formula; symmetry; system; theory; remark; result
orthorhombic MnRh; Pmma; -; DFT (PBEsol); "not the ground state; doubtful"; E_f -0.11 eV/atom
cubic Sc3InN4; Pm-3m; at p = 7.5 GPa; HSE12s; -; computed minimum direct band gap 1.933 eV